Computed values

| formula | symmetry | case | experimental value | theory | workfunction [eV] |
|---|---|---|---|---|---|
| TiN | - | (100) surface plane | TiN (Fm-3m): work function 3.75 eV | PBE | 2.9 |
| Sc2Ir | I4/mmm | (001) surface | - | PBE | 3.7 |